Calculated properties

LDA predicts that Cd3V (space group Pm-3m) (under uniaxial strain of -1.5% in the [110] direction) (remark: not the ground state; doubtful: the cells may be in different spin or electronic states, so their differences needn't come from the stated change) has a magnetic moment per atom of 0.00 Bohr magnetons per atom.
r²SCAN+D3(BJ) predicts that WNb2ReSe8 (space group Pmm2) has a mass per unit volume of 7.822 g/cm3, an average nearest-neighbor distance of 2.533 Å, a lattice parameter a of 3.353 Å, a lattice parameter b of 12.94 Å, a cell length c of 5.811 Å and a mean bond length between the Re site and its 6 nearest neighbours of 2.522 Å.
M06-2X gives C2Cl4N3P (space group Cmcm) (biaxially strained by -0.5% in the (001) plane) a calculated E_gap of 7.53 eV.
r²SCAN+D3(BJ) gives C6H8O4 (space group P1) (at 1 gigapascals) a calculated E_gap of 3.42 eV.
PBEsol predicts that ZrMn2Zn3 (space group P4/mmm) has a lattice parameter a of 3.049 Å, a cell length c of 9.464 Å, a mass per unit volume of 7.496 g/cm3 and an average nearest-neighbor distance of 2.628 Å.
MACE-MPA-0 (machine-learned potential) predicts that C15 LaOs2 (space group Fd-3m) has an isotropic shear modulus μ (Hill approximation) of 30.33 GPa, a VRH Young's modulus of 86.15 GPa, a single-crystal elastic constant C11 of 217.5 GPa, a single-crystal elastic constant C12 of 160.6 GPa, a single-crystal elastic constant C44 of 31.66 GPa and a Hill-averaged Poisson ratio of 0.420.
r²SCAN+D3(BJ) gives C8H18N2O4 (space group C2/m) (at 6 gigapascals) a calculated E_gap of 5.01 eV.
PBEsol+DMFT gives Au4V (space group C2/m) a largest lasting magnetic moment of any d shell in the paramagnetic regime of 2.624 Bohr magnetons and a maximum instantaneous local moment of a d shell of 3.000 Bohr magnetons.